Calculated properties

We ran HSE on a pair made of a vanadium atom occupying a Si lattice site and interstitial F in 4H-SiC (4H polytype, charge -2, spin 1, on the hexagonal site of Si, about Cs symmetry, nucleus: C with 3 Si at 1.83 to 1.84 Å and 1 V at 2.03 Å, 2.03 Å from the atom with the most spin) and found that its smallest-magnitude principal value of the ¹³C hyperfine tensor is -9.52 MHz, its intermediate-magnitude principal value of the ¹³C hyperfine tensor is -12.5 MHz, its ¹³C hyperfine principal value Azz (largest in magnitude) is -12.7 MHz and its core-polarization correction to the ¹³C Fermi-contact hyperfine coupling is 1.28 MHz.
We ran HSE on a Mg–Si defect pair (MgC–SiC) in cubic C in Fd-3m, cubic (charge +1, spin 1/2, about Cs symmetry, nucleus: C with 3 C at 1.52 to 1.54 Å and 1 Si at 1.82 Å, 3.0 Å from the atom with the most spin, mean of 2 alike) (remark: probably depends on the cell's size) and found that its smallest-magnitude principal value of the ¹³C hyperfine tensor is -0.22 MHz, its intermediate-magnitude principal value of the ¹³C hyperfine tensor is -0.55 MHz, its ¹³C hyperfine principal value Azz (largest in magnitude) is 7.92 MHz and its core-polarization correction to the ¹³C Fermi-contact hyperfine coupling is -3.06 MHz.